Computed values

LiNa₃O₂ (R-3m) by PBE -> calculated bandgap energy 1.08 eV
Cu₂In₂Se₃S (C2) by PBE -> calculated bandgap energy 0.00 eV; vs measured: CuInS0.5Se1.5 (alloy, I-42d): band gap 1.0 eV (film, spray pyrolysis)
TiTa (Cmmm), -0.8% uniaxial strain along [100] by revPBE -> calculated bandgap energy 0.00 eV
TiSn₂S₆ (P-3m1), +1.6% biaxial strain in the (0001) plane by vdW-DF -> calculated bandgap energy 0.40 eV
vanadyl molybdate (P4/n), +2.4% biaxial strain in the (001) plane by rev-vdW-DF2 -> calculated bandgap energy 0.00 eV; vs measured: unstrained VMoO5 (P4/n): optical gap 0.9 eV (direct allowed extrapolation, lower of two edges, photoacoustic spectroscopy)
AlGa₄As₅ (I-4) by HSE06@PBE -> calculated bandgap energy 1.53 eV; vs measured: Al0.2Ga0.8As (alloy, F-43m): band gap 1.7 eV (film, host layers of quantum well solar cell)
BST50 (Fm-3m) by RPBE -> calculated bandgap energy 1.91 eV; vs measured: Ba0.5Sr0.5TiO3 (alloy, Pm-3m): optical gap 3.96 eV (film)
HfN (P63/mmc), +1% biaxial strain in the (0001) plane, other dimensions held by PBE -> calculated bandgap energy 0.00 eV; vs measured: unstrained HfN (Fm-3m): band gap 0 eV (a metal, no gap)